DFT results

monoclinic Cl2 F4 In1 Tl1 (space group C2/m) | DFT-PBEsol (remark: doubtful) | ε<sub>∞</sub> (isotropic average) 3.421 | polarization-averaged long-wavelength refractive index 1.850